{"compound": "Ca2LaNbO6", "space_group": "No. 146", "method": "HSE", "optical dielectric constant": 3.89, "index of refraction": 1.97, "double refraction": 0.051, "reflectance in the transparent region below the gap": 0.107, "electronic polarizability [Å³ per formula unit]": 16.8}
{"compound": "Cs2AgPbF6", "space_group": "Fm-3m", "method": "r²SCAN", "mean phonon frequency ⟨ω⟩ for Cs atoms [1/cm]": 57, "mean phonon frequency ⟨ω⟩ for Ag atoms [1/cm]": 126, "mean phonon frequency ⟨ω⟩ for Pb atoms [1/cm]": 101, "mean phonon frequency ⟨ω⟩ for F atoms [1/cm]": 171}
{"compound": "ilmenite-type magnesium metatitanate", "system": "hole carriers", "method": "PBEsol on HSE06 bands + SOC", "remark": "At their thermal speed the carriers would travel less than 0.5 nm between collisions, so transport in bands, which the calculation assumes, doesn't hold", "ħω_max [meV]": 104}
{"compound": "K3O(NO2)", "space_group": "No. 108", "method": "r²SCAN", "phonon free energy F_ph(50 K) [meV/atom]": 51, "phonon free energy F_ph(100 K) [meV/atom]": 46, "phonon free energy F_ph(200 K) [meV/atom]": 26, "phonon free energy F_ph(298 K) [meV/atom]": -3, "phonon free energy F_ph(600 K) [meV/atom]": -133, "phonon free energy F_ph(1000 K) [meV/atom]": -361}
{"compound": "CaMgSn", "space_group": "No. 129", "system": "for T = 300 K", "method": "r²SCAN", "phonon frequency below which 50% of the heat is carried [1/cm]": 60, "phonon frequency below which 90% of the heat is carried [1/cm]": 152}
{"compound": "AgAlTeS", "space_group": "No. 9", "system": "hole carriers", "method": "r2SCAN + SOC", "maximum power factor divided by relaxation time at 300 K [×10¹⁰ W/(m K² s)]": 18, "maximum power factor divided by relaxation time at 600 K [×10¹⁰ W/(m K² s)]": 28, "maximum power factor divided by relaxation time at 900 K [×10¹⁰ W/(m K² s)]": 30}
{"compound": "Sn3O4", "space_group": "P21/c", "system": "holes", "method": "HSE06 + SOC", "maximum power factor divided by relaxation time at 300 K [×10¹⁰ W/(m K² s)]": 19, "maximum power factor divided by relaxation time at 600 K [×10¹⁰ W/(m K² s)]": 40, "maximum power factor divided by relaxation time at 900 K [×10¹⁰ W/(m K² s)]": 54}
{"compound": "Ba2SrB6O12", "space_group": "No. 167", "system": "n-type carriers", "method": "HSE06 + SOC", "thermopower at 600 K for a doping level of 1e+18 cm⁻³ [uV/K]": -513, "thermopower at 600 K for a doping level of 1e+19 cm⁻³ [uV/K]": -317, "thermopower at 600 K for a doping level of 1e+20 cm⁻³ [uV/K]": -140}
{"compound": "SrCaSn2O6", "space_group": "No. 31", "system": "for T = 600 K", "method": "r²SCAN", "lattice thermal conductivity [W/mK]": 2.6, "κ_L (isotopically pure) [W/mK]": 2.6, "lattice thermal conductivity κ_L for 100 nm grains [W/mK]": 2.2, "lattice component of thermal diffusivity [mm²/s]": 0.87, "heat capacity at constant volume (C_v) [MJ/(m³ K)]": 3.03, "C_v-weighted anharmonic phonon linewidth as % of frequency": 5.9}
{"compound": "SrTaSbO6", "space_group": "P-31c", "method": "r²SCAN", "optical dielectric constant": 3.56, "vibrational part of the static dielectric constant": 8.79, "index of refraction": 1.89, "double refraction": 0.261, "reflectance in the transparent region below the gap": 0.094, "electronic polarizability [Å³ per formula unit]": 14.4}
{"compound": "MgHg2Te3", "space_group": "Cc", "method": "r2SCAN+rVV10 and r2SCAN", "maximum squared thickness-shear coupling factor [%]": 0.4, "highest transverse thin-film piezoelectric coefficient e_31,f [C/m²]": 0.14, "highest figure of merit for piezoelectric energy harvesting [GPa]": 0.1}
{"compound": "MnGa2Te3S", "space_group": "P1", "system": "at 300 K", "method": "r2SCAN+rVV10", "cubic-to-harmonic force ratio in percent at classical thermal displacements": 20, "percentage share of four-phonon interactions in the scattering of heat-conducting phonons": 10, "tunnelling contribution as a percentage of thermal conductivity": 1}